TaNi6Sn in P4/mmm by MACE-MPA-0 (machine-learned potential) → V/N 12.6 Å³/atom
Pt4Sn in I4/m by vdW-DF-cx → V/N 16.2 Å³/atom